PBEsol predicts that the (1 1 0) facet of Mg-Ir-Co-Al compound MgIrCoAl in F-43m, cubic (8.4 Å thin film) has a WF of 4.35 eV.
HSE06 predicts that Cr_Si in silicon dioxide (SiO2) in P6_322, hexagonal (1/12 substitution) has an a-axis length of 5.094 angstrom, a c-axis lattice parameter of 8.626 angstrom, a ⟨d⟩ from the doped site to its 4 NNs of 1.742 angstrom and a relative change in mean atomic volume of 1.438 %.
LDA predicts that Ru_Ga in beta-gallium(II) sulfide (1/16 substitution) (remark: doubtful) has a M_tot per cell of 0.047 μB and a largest on-site spin moment of 0.025 μB.
LDA gives neutral Se_i in Sn2TaS4Se2 in C2/m, monoclinic (27-atom simulation cell) a DOS within ~0.4 eV of EF of 0.265 states/eV per atom.
PBEsol predicts that Rb2SiH5F in I4mm has an elastic stiffness c13 of 11.74 GPa, an elastic stiffness c33 of 27.60 GPa, an elastic stiffness c44 of 9.56 GPa, a Poisson's ratio from the Hill-averaged bulk and shear moduli of 0.278, a longitudinal wave velocity of the polycrystalline aggregate of 3.397 km/s and a transverse wave speed cT in a polycrystalline solid of 1.884 km/s.
r²SCAN gives the (0 0 1) facet of ordered PbS0.5Te0.5 in C2/m, monoclinic (21.5 Å thin film) an IP of 4.22 eV.
HSE06 gives Au substituting for Pd (8-fold site) in BaPd5 in P6/mmm (1 in 30) (remark: doubtful: it includes the strain energy of another functional's geometry) a ΔE_sub of -0.39 eV.
PBEsol gives Pd_Nb in 211 MAX phase AlNb2C (1/16 substitution) a ΔE_sub of 2.15 eV.
HSE06 predicts that the Y-Sc-Zn compound YScZn6 in P4/mmm, tetragonal has a DOS within ~0.4 eV of EF of 0.260 states/eV per atom.
HSE06 gives ordered Mg0.25Zn0.75Te in Amm2, orthorhombic an a-axis length of 4.396 angstrom, a b of 8.809 angstrom and a c-axis lattice parameter of 12.47 angstrom.
r2SCAN+SOC predicts that the (0 0 1) facet of ordered Hf0.8Ti0.2N in I4/m, tetragonal (4.5 Å thin film) has a DOS within ~0.2 eV of EF of 0.539 states/eV per atom.
r²SCAN gives Mg_Sc in Sc-Ni compound ScNi2 in Fd-3m, cubic (1/8 substitution) an a-axis length of 6.841 angstrom, a ⟨d⟩ from the doped site to its 16 NNs of 2.858 angstrom and a relative change in mean atomic volume of -0.596 %.
HSE06 predicts that a (100) film of Li5CuO4 (about 10 Å thick (on the ordered crystal's own axes), with K for the outermost Li) has a computed min. direct gap of 1.075 eV.
HSE06 gives the (10-10) facet of Y-Ru-In compound Y2RuIn3 in P6_3/mmc, hexagonal (5.0 Å thin film) (remark: doubtful: it includes the strain energy of another functional's geometry) a surface energy σ of 1.09 J m-2.
HSE06 gives the (10-10) facet of yttrium platinum aluminum silicide (Y3PtAl3Si2) in P-62m, hexagonal (5.9 Å thin film) a DOS within ~0.2 eV of EF of 0.258 states/eV per atom.
PBEsol predicts that the Zr-Sn compound Zr2Sn in P4/nmm, tetragonal has a DOS within ~0.4 eV of EF of 0.787 states/eV per atom.
PBEsol predicts that a neutral Pd-on-Al antisite in Ta2PdAl3 in P63/mmc (36-atom cell, from the pure elements) has a formation energy E_f of 0.36 eV.
HISS gives the Mn-Co-Pd-Au compound MnCoPdAu6 in Cm, monoclinic a magnetic moment of 0.75 μ_B/atom.
r²SCAN gives Se_Bi (site 2 of 2) in barium bismuthate (BaBiO3) in R3, rhombohedral (1/8 substitution) a largest on-site spin moment of 0.134 μB.
HSEsol predicts that a 2D sheet of ordered PtS0.5Se1.5 has a computed largest gap near EF of 1.993 eV and a computed E_LUMO − E_HOMO of 1.993 eV.
r2SCAN+rVV10 gives indium manganese bromide (InMnBr3) in Pnma, orthorhombic a largest on-site spin moment of 4.586 μB.
LDA predicts that rubidium calcium zinc selenide (Rb2CaZn2Se4) in C2/m, monoclinic has an electron band mass of 0.19 m₀.
r²SCAN predicts that Mg2AgGaS4 in I-42m has an a-axis length of 5.730 angstrom, a c-axis lattice parameter of 10.74 angstrom, a mass density of 3.339 g/cm3, an average nearest-neighbor distance ⟨dNN⟩ of 2.358 angstrom and a shortest interatomic distance of 2.282 angstrom.
r²SCAN gives the (0 1 0) facet of tungsten diarsenide (WAs2) in Cmc2_1, orthorhombic (11.7 Å thin film) a WF of 4.90 eV.
vdW-DF-cx gives Zn6S2TeSe3 in P1, triclinic an electron band mass of 0.12 m₀.
PBEsol gives GeSi7C2 in R3m a DOS within ~0.4 eV of EF of 0.127 states/eV per atom.
HSE12s gives the (1 1 1) facet of sodium palladium hydride (Na2PdH6) in Fm-3m, cubic (12.5 Å thin film) (remark: doubtful: it includes the strain energy of another functional's geometry) a surface energy σ of 0.17 J m-2.
r²SCAN gives sodium permanganate (NaMnO4) in P2_1/c, monoclinic a heat of formation of -1.49 eV/atom.
r²SCAN gives the Pd-Ag-Au compound Pd10AgAu in P4/mmm, tetragonal a DOS within ~0.4 eV of EF of 1.363 states/eV per atom and an energy relative to the composition-weighted average of Pd5Au and Pd5Ag in their P4/mmm forms of -5.348 meV/atom.
HSE06 gives the (010) surface of LuYO4 in Cm (9.1 Å film) a surface energy σ of 1.43 J m-2.
vdW-DF2 gives the Hf-Nb-Pt compound HfNbPt14 in Cmmm, orthorhombic (remark: doubtful: it includes the strain energy of another functional's geometry) a heat of formation of -0.30 eV/atom.
HSE06 gives neutral V_Si (site 2 of 3) in cobalt silicide (CoSi4) in P3_121, trigonal (30-atom supercell, Si-rich conditions) (remark: doubtful: it includes the strain energy of another functional's geometry) a formation energy E_f of 1.92 eV.